DFT results

Pb<sub>2</sub>HfSnO<sub>6</sub> (R3) | r²SCAN+rVV10 | bulk modulus: 49 GPa
Pb<sub>2</sub>P<sub>3</sub>O<sub>10</sub> (Cm) | r²SCAN+rVV10 | highest plasma frequency: 1.94 eV | ratio of the highest to the middle plasma frequency: 1.5
Y<sub>2</sub>W<sub>3</sub>O<sub>12</sub> (R-3c) | DFT-r2SCAN | magnetic moment: 0.0 μB per atom
BeGe<sub>4</sub>O<sub>9</sub> (P2<sub>1</sub>/m) | DFT-r2SCAN | shear modulus: 124 GPa | Young's modulus: 314 GPa
Lu<sub>2</sub>O<sub>2</sub>(O<sub>2</sub>) (C2/m) | DFT-r2SCAN | lattice thermal conductivity along a at 300 K by the Boltzmann equation in r2SCAN: 22.47 W/(m K) | lattice thermal conductivity along b at 300 K by the Boltzmann equation in r2SCAN: 21.74 W/(m K) | lattice thermal conductivity along c at 300 K by the Boltzmann equation in r2SCAN: 18.13 W/(m K) | free path beyond which half of the heat is carried at 300 K by the Boltzmann equation in r2SCAN: 68.9 nm | mean lattice thermal conductivity with one isotope of each element at 300 K by the Boltzmann equation in r2SCAN: 20.82 W/(m K) | share of the heat-carrying phonons' scattering that is by four-phonon collisions at 300 K by the Boltzmann equation in r2SCAN: 3.0 %
SrGa<sub>2</sub>O<sub>4</sub> (P2<sub>1</sub>) | DFT-r2SCAN | shear modulus: 39 GPa | Young's modulus: 99 GPa
Ca<sub>5</sub>Al<sub>2</sub>Sb<sub>6</sub> (Pbam), gap: G0W0, wavelength: 365, period: 100, width: 30, height: 150 | r²SCAN with the gap of G₀W₀@r²SCAN, with independent particles | film's refractive index n at 365 nm: 4.14 | film's extinction coefficient k at 365 nm: 1.99
Ag<sub>2</sub>CdNiO<sub>4</sub> (P2/c) | r²SCAN+U | calculated band gap: 0.3 eV
LaNb2B6 (Immm) | DFT-r2SCAN | resistivity at 300 K of a square wire 8 nm wide in r2SCAN: 34.7 μΩ cm
Zr5Al3C (P63/mcm), (21-31) surface | DFT-r2SCAN | surface energy: 1.9 J/m²
Lu<sub>2</sub>SnC (R-3m) | DFT-r2SCAN | density: 9.73 g/cm³ | cohesive energy: 5.59 eV/atom | states at Fermi level: 0.275 per eV per atom
rhombohedral Ba3 Bi1 Fe1 O12 Ti3 (R3m, #160) | PBEsol+U | largest longitudinal piezoelectric stress coefficient: 4.00 C/m² | largest longitudinal piezoelectric strain coefficient: 39.9 pC/N | largest longitudinal piezoelectric voltage coefficient: 76.3 mV m/N | largest piezoelectric shear coefficient: 79.4 pC/N | hydrostatic piezoelectric coefficient: 19.8 pC/N | largest coupling of a longitudinal thickness vibration: 21.6 %
Ni2InO4 (Fd-3m), u: 9.4, double counting: following, bands: r2scan, kelvin: 600, wavelength: 5000 | r²SCAN+DMFT at 600 K with U = 9.4 eV and no U on the anions, paramagnetic, from the conductivity under 0.5 eV | plasma energy of the conductivity under 0.5 eV by DMFT: 2.33 eV
Hf<sub>2</sub>ZnGe<sub>2</sub>As<sub>2</sub> (P-4m2) | DFT-r2SCAN | magnetic moment: 0.0 μB per atom
Th3PaC4 (C2/m), spin-orbit: if heavy | the Boltzmann equation for a metal (on r²SCAN's electron-phonon coupling, with PBEsol's spin-orbit correction) | phonon-limited resistivity at 300 K in r2SCAN, with any correction for spin-orbit coupling: 87.26 μΩ cm | phonon-limited resistivity at 300 K along the best direction in r2SCAN, with any correction for spin-orbit coupling: 75.98 μΩ cm | ratio of the highest to the lowest resistivity by direction in r2SCAN, with any correction for spin-orbit coupling: 1.36 | mean free path of electrons at 300 K in r2SCAN, with any correction for spin-orbit coupling: 2.7 nm | Drude lifetime of the electrons at 300 K in r2SCAN, with any correction for spin-orbit coupling: 6.1 fs | resistivity at 300 K of a square wire 8 nm wide in r2SCAN, with any correction for spin-orbit coupling: 101.8 μΩ cm
Cs2CuVO4 (C2/m) | r²SCAN+U | formation energy: -2.0 eV per atom
Cs2Zn3Sn2 (I213) | DFT-HSE06 | calculated band gap: 0.8 eV
Li<sub>4</sub>Zn<sub>2</sub>P<sub>2</sub>S (P-3m1) | r²SCAN+D4 | formation energy: -0.9 eV per atom
Sr3PdO4 (Pbam) | DFT-r2SCAN | volume: 17 Å³ per atom
MgMnO<sub>3</sub> (Cmcm) | r²SCAN+U (remark: the magnetic order is undecided) | magnetic moment: 0.6 μB per atom
K<sub>3</sub>LiCuSiAs<sub>3</sub> (P-6) | r²SCAN with independent particles and HSE06's gap | spread of the onset of absorption between polarisations: 0.90 eV | electronic permittivity by independent particles: 7.52 | limiting solar efficiency of a film 500 nm thick: 11.8 % | absorption coefficient at 589 nm: 17.66 per μm
MgAu<sub>2</sub>O<sub>4</sub> (I4<sub>1</sub>/a) | DFT-HSE06 | calculated least direct gap: 2.95 eV
TmCuZnS<sub>3</sub> (R3m), temperature: 300 | Boltzmann equation in r²SCAN+rVV10 | mean lattice thermal conductivity in r2SCAN with dispersion forces at 300 K: 8 W/(m K) | lattice thermal conductivity in its worst direction at 300 K by the Boltzmann equation in r2SCAN: 6.26 W/(m K) | ratio of the best direction's lattice thermal conductivity to the worst's at 300 K by the Boltzmann equation in r2SCAN: 1.42 | mean width of the phonons, as a share of their frequency, at 300 K by the Boltzmann equation in r2SCAN: 2.18 % | share of the lattice thermal conductivity that is tunnelling between modes at 300 K by the Boltzmann equation in r2SCAN: 1.94 %
Pb<sub>7</sub>Bi<sub>4</sub>Te<sub>11</sub>Se<sub>2</sub> (P-3m1) | r²SCAN+rVV10 | density: 7.92 g/cm³ | energy above competing phases: 8 meV/atom | cohesive energy: 3.12 eV/atom
MgHfS3 (R3c), (0001) surface | DFT-r2SCAN (remark: may be polar) | surface energy: 0.7 J/m²
La6PoO12 (R-3) | DFT-HSE06 | calculated band gap: 2.7 eV
cinnabar-type HgSe (P3<sub>2</sub>21) | r²SCAN+D4 | calculated band gap: 1.2 eV; vs measured: HgSe (F-43m): band gap = 0.0 eV (zero-gap material)
Ca<sub>3</sub>SnTe<sub>4</sub> (R-3m) | r²SCAN+rVV10 | bulk modulus: 43 GPa
Cu<sub>4</sub>TiTeSe<sub>3</sub> (R3m), temperature: 300, bands: hse06, carriers: electrons, doping: 19 | strained cells' levels (r²SCAN, without spin-orbit coupling) | electrons' deformation potential: 2.2 eV
SrGaAsO (P6<sub>3</sub>mc) | r²SCANh | calculated band gap: 2.3 eV
InGaTeSe (P6<sub>3</sub>mc) | HSEsol | calculated least direct gap: 1.26 eV | density: 5.42 g/cm³ | energy above competing phases: 34 meV/atom
SrMn<sub>4</sub>Be<sub>10</sub>As<sub>10</sub> (C2/m), temperature: 300 | Boltzmann equation in r²SCAN (remark: without scattering by spins) | mean lattice thermal conductivity in r2SCAN at 300 K: 1.93 W/(m K) | lattice thermal conductivity in its worst direction at 300 K by the Boltzmann equation in r2SCAN: 1.64 W/(m K) | ratio of the best direction's lattice thermal conductivity to the worst's at 300 K by the Boltzmann equation in r2SCAN: 1.32